| compound | space group | system | theory | remark | result | lab value |
|---|---|---|---|---|---|---|
| TaSi | P-6m2, no. 187 | - | PBEsol | - | formation enthalpy -0.34 eV atom⁻¹ | - |
| CuPbAsO4 | P-1, no. 2 | -1.5% biaxial strain in the (001) plane | r²SCAN | - | V/N 15.1 Å³/atom | - |
| SrLa2AlN | P4/mmm, no. 123 | - | HSE06 | - | bulk modulus K 61 GPa | - |
| Al2SiTe | I-42d, no. 122 | - | r²SCAN | without LO-TO splitting | maximum zone-center phonon frequency (no LO-TO splitting) 471 1/cm | - |
| ScBiS3 | R3c | +1.6% uniaxial strain along [1-100] | PBEsol | - | V/N 23.4 Å³/atom | - |
| CrIn4 | Im-3m, no. 229 | - | HISS | - | lowest q = 0 optical phonon frequency ν_opt (minus sign if imaginary) 39.36 1/cm | - |
| NiSiO3 | R-3 | on the lattice of NiGeO3 | PBEsol+DMFT | - | largest paramagnetic-state d-shell local moment at long times 1.906 Bohr magnetons; largest instantaneous d-shell magnetic moment 1.930 Bohr magnetons | - |
| Ba2CaSb2 | P-3m1 | - | HSE12s | - | theoretical E_g 0.61 eV | - |
| Ag2CdGeS3Se | Cm, no. 8 | - | PBEsol | - | polycrystalline shear modulus in the Voigt-Reuss-Hill approximation 16.89 GPa; isotropic Young's modulus in the Voigt–Reuss–Hill (VRH) scheme 46.42 GPa; Poisson's ratio (Voigt–Reuss–Hill average) 0.374; longitudinal wave velocity of the polycrystalline aggregate 4.024 km/s; transverse wave speed c_T in a polycrystalline solid 1.804 km/s | - |
| Ti3Al5 | Fmm2, no. 42 | - | SCAN | - | density of states N(E) averaged over approximately E_F ± 0.2 eV 0.873 states/eV per atom | - |
| Ti2GaP | R-3m | - | PET-MAD-S 1.6 (machine-learned potential) | - | bulk modulus K 121 GPa | - |
| ScW2B4 | Immm | - | PET-OMAD-S (machine-learned potential) | - | polycrystalline shear modulus in the Voigt-Reuss-Hill approximation 181.7 GPa; isotropic Young's modulus in the Voigt–Reuss–Hill (VRH) scheme 441.9 GPa; Poisson's ratio (Voigt–Reuss–Hill average) 0.216; longitudinal wave velocity of the polycrystalline aggregate 6.765 km/s; transverse wave speed c_T in a polycrystalline solid 4.070 km/s; Debye characteristic temperature from elastic data 624.9 K | - |
| SnPt2S4Se2 | P3m1, no. 156 | +3% uniaxial strain along [1-100], other dimensions held | HSE06+D3(BJ) | - | lowest q = 0 optical phonon frequency ν_opt (minus sign if imaginary) 27.00 1/cm | - |
| La3SnO | Pm-3m, no. 221 | - | SevenNet-l3i5 (machine-learned potential) | - | longitudinal wave velocity of the polycrystalline aggregate 3.447 km/s; transverse wave speed c_T in a polycrystalline solid 1.535 km/s; Debye characteristic temperature from elastic data 174.0 K | - |
| Sr2ThLi2S5 | C2/m, no. 12 | - | MACE-MPA-0 (machine-learned potential) | - | bulk modulus K 47 GPa | - |
| Sr3Bi2Se4Te2 | R-3m | - | mTASK | - | CBM effective mass 0.29 m_0 | - |
| PbGeSi2O8 | Immm, no. 71 | - | r²SCAN | - | density ρ 6.668 g cm⁻³; nearest-neighbor distance averaged over all atoms 1.832 angstrom; lattice parameter along the a axis 5.825 angstrom; b-axis length 6.182 angstrom; c 6.418 angstrom; ⟨d_NN⟩ (Pb site, 6-fold coordination) 2.080 angstrom | - |
| rhombohedral LAO | - | +1.6% uniaxial strain along [0001] | HSE06+BSE | - | refractive index n at 589 nm with electron-hole interaction 2.154 | unstrained LaAlO3 (R-3c): refractive index = 2 (single crystal, at 611 nm) |
| BaSr3Au4Sb4 | C2/m, no. 12 | - | MS-B86bl | doubtful: it includes the strain energy of another functional's geometry | formation enthalpy -0.96 eV atom⁻¹ | - |
| Sr2AuP | Fm-3m, no. 225 | - | SOGGA11 | - | bulk modulus K 37 GPa | - |
| YZn2Ga2 | I4/mmm, no. 139 | - | PBEsol | - | room-temperature resistivity 14.4 μΩ cm | - |
| Cu2InGaSe4 | I-4, no. 82 | -1% uniaxial strain along [110] | r²SCAN | - | theoretical direct band gap 0.321 eV | - |
| GaAlP2 | P3m1, no. 156 | - | PBEsol | - | polycrystalline shear modulus in the Voigt-Reuss-Hill approximation 47.74 GPa; isotropic Young's modulus in the Voigt–Reuss–Hill (VRH) scheme 120.8 GPa; C11 155.8 GPa; C12 57.02 GPa; C13 41.01 GPa | - |
| Zr2VFe3 | R-3m | at 12 GPa | MACE-MPA-0 (machine-learned potential) | - | lowest q = 0 optical phonon frequency ν_opt (minus sign if imaginary) 129.0 1/cm | - |